Q: What does r²SCAN give for TaNb$_2$Al [Cmmm]?
A: The total magnetic moment per atom is 0.00 Bohr magnetons per atom.